First-principles data

crystal; symmetry; system; theory; remark; result
Zn2SnO4; P4122; Na on Zn's site, on the 4a site with 6 O neighbours at a mean 2.12 Å; DD-RSH-CAM; "the host's gap may be too wide; this method missed its lab check"; "(0/−1) defect level above the top of the valence band 1.84 eV; (0/−1) defect level below the bottom of the conduction band 2.93 eV"
aqueous conversion of [Sc(C2H5O7P2)(H2O)4] (pentagonal bipyramidal, singlet, ligand bound by 3 phosphoryl O, protonated at alcohol O and phosphoryl O) to [Sc(C2H6O7P2)(OH)(H2O)3] (octahedral, singlet, ligand bound by 2 phosphoryl O, protonated at alcohol O and phosphoryl O ×2); -; "balanced by liquid water; ligand, in any protonation state: 1-hydroxyethane-1,1-diphosphonate"; r2SCAN-D4/SMD//B3LYP-D4 with no outer waters; not checked against measurements; standard Gibbs free energy change at 25 °C 8.2 kJ mol⁻¹
amorphous La2Si2O7; -; reaction Si-O + CH3OH → Si-OCH3 + H-O of one molecule with one Si-O bond, at one 1.62 Å bond picked for a low transition state, with the attacked Si bonded to 4 O, and the leaving O to 1 Si and 2 La at angles of 85° and 125° to the bond; PBE0-D3(BJ) on r2SCAN+rVV10 geometries; "not checked against measurements; a learned potential made the glass; other bonds change too; the search is unsure in glasses with a metal"; reactant complex energy with respect to the isolated molecule and the empty glass -1.02 eV
(2×1)-reconstructed Si0.5Ge0.5(100) surface with every dimer atom capped by a single Cl, after adsorbing 13.1 × 10¹⁴ O atoms/cm²; -; removal of one surface atom as GeO(g), 1.23 nm² cell; rev-vdW-DF2//r2SCAN+rVV10; "not checked against measurements; a rebuilt layer, which a real surface needn't reach; an upper bound; one random arrangement of the alloy"; energy required for removal at the least strongly held site found, any ligands being taken from the surface 2.25 eV
monoclinic HfO2; P21/c; Al on Hf's site next to interstitial Cu, charge -1, spin 1/2, about C1 symmetry, nucleus: Hf with 7 O at 2.04 to 2.27 Å, 4.53 Å from the atom with the most spin; DD-PBE0 on HSE06 geometries; "hardly checked against measurements for such a metal; this charge is never the stable one; the orbital term is left out, and may be large; the isotropic part lacks core polarization"; "isotropic component of the ¹⁷⁷Hf hyperfine tensor 36.1 MHz; ¹⁷⁷Hf dipolar HFC A_dip (A∥ = A_iso + 2A_dip) 1.00 MHz"
a-In-Zn-O (cation ratio In:Zn = 1:5); -; "Zn atom (bonded to 4 O; 3.66 Å from the defect) at an O vacancy (charge 0; the missing O was bonded to 1 In and 3 Zn; nearest metals Zn at 1.6 Å, Zn at 2.1 Å, Zn at 2.3 Å, In at 2.6 Å and Zn at 3.3 Å)"; HSE06 on r2SCAN geometries; "such values missed their lab check; a learned potential made the glass"; ⁶⁷Zn quadrupolar coupling constant C_Q 17.0 MHz
S vacancy near the interface of amorphous HfO2 on monolayer MoS2; -; 1.5 Å into the monolayer MoS2 from interface 2, total charge 0, reaction: the S vacancy + H2 → 2 H on its cations; HISS + transition-state theory with a kT/h prefactor; "one path at one site in one model; a lower spin state wasn't relaxed; not checked against measurements"; "log10 of the forward rate constant (s⁻¹) from the ZPE-corrected barrier at 125 °C 7.6; log10 of the forward rate constant (s⁻¹) from the ZPE-corrected barrier at 400 °C 10.0; base-10 logarithm of the reverse rate constant (s⁻¹) including zero-point energy at 125 °C 1.5; base-10 logarithm of the reverse rate constant (s⁻¹) including zero-point energy at 400 °C 6.4"
H-terminated Ge(100)-(2×1) with one H per dimer atom; -; reaction Ge-H* + InMe3 → Ge-Me* + InHMe2 (ligand's swap with surface hydrogen), 1.28 nm² cell; ωB97M-V//r2SCAN+rVV10; not checked against measurements; "activation barrier relative to the adsorbed state 1.49 eV; ETS − E(separated reactants) 0.89 eV; energy barrier of the reverse surface reaction, from adsorbed products 1.51 eV; effective energy barrier including the desorption step (largest climb from any state to any later state) 1.49 eV"